Simulation summary

Calculations on orthorhombic BiFeO₄ [Cmmm] with r2SCAN+U yield an average volume per atom of 12.1 Å³/atom.
Calculations on rhombohedral Ba₂SrSbO₆ [R3̄] with r2SCAN yield an average volume per atom of 16.4 Å³/atom.
Calculations on orthorhombic Pd₃PtGe₂ [Ibam] with r2SCAN yield an average volume per atom of 15.7 Å³/atom.
Calculations on Ba2Au2In [C2/c] with r2SCAN yield an average volume per atom of 30.6 Å³/atom.
With r2SCAN, we obtain for tetragonal Ca₂Pd₃GaAl₄ [P4̄m2] an average volume per atom of 19.1 Å³/atom.
Calculations on monoclinic BaRh₄Se₈ [C2/m] with r2SCAN yield an average volume per atom of 21.2 Å³/atom.
With r2SCAN, we obtain for monoclinic NiRhP₆ [C2/m] an average volume per atom of 15.6 Å³/atom.
Calculations on Ta2NiGe [P21/m] with r2SCAN yield an average volume per atom of 15.3 Å³/atom.